DFT results

cubic Mo15Co (Pm-3m, No. 221) by PBEsol -> N(E) within ~0.4 eV of E_F 0.800 states/eV per atom, near-E_F spin polarization -3.69 %, largest on-site spin moment 1.229 Bohr magnetons
tetragonal TiMoRu2 (P4/mmm, No. 123), -0.8% biaxial strain in the (100) plane by r²SCAN -> V/N 14 A^3/atom
tetragonal Hg3S2Se (P-4m2, No. 115), P-4m2 order with 22% unlike pairs by Stillinger-Weber (force field) -> V/N 26 A^3/atom
tetragonal ScTa2Al4 (I4/mmm, No. 139), on the lattice of ScTa2Ga4 by HISS+SOC -> computed E_g 0.0 eV
tetragonal Ca4BiSe2Cl (I4/mmm, No. 139) by HSE06 -> computed E_g 2.0 eV
monoclinic Ti2PdNiSi4 (Pm, No. 6), -2.4% uniaxial strain along [010] by rev-vdW-DF2 -> N(E) within ~0.2 eV of E_F 0.410 states/eV per atom
orthorhombic Al5Sb3Te3 (Pmm2, No. 25) by HSE06 -> unit-cell edge length a 4.291 angstrom, cell length b 12.87 angstrom, c-axis length 6.162 angstrom, mass density 4.308 g/cm^3, average distance from each atom to its closest neighbor 2.625 angstrom, minimum first-shell distance around Te 2.556 angstrom
O2IF (Cc) by rev-vdW-DF2 (remark: doubtful: it relaxed to a cell whose proportions differ from the given one's by over 8%) -> CBM effective mass 0.87 m₀
C14H4I6N4 (P-1) by LDA (remark: doubtful: it includes the strain energy of another functional's geometry) -> formation energy per atom 0.1 eV/atom
tetragonal La2Pt4InPb3 (P-4m2, No. 115) by r²SCAN -> V/N 24 A^3/atom
trigonal InSbSSe2 (P3m1, No. 156), +1% uniaxial strain along [11-20], other dimensions held by r2SCAN+rVV10 -> median energy of optical transitions 3.413 eV
tetragonal Ta5WCr4 (P4/mmm, No. 123) by PBEsol (remark: without LO-TO splitting) -> maximum zone-center phonon frequency (no LO-TO splitting) 284 cm⁻¹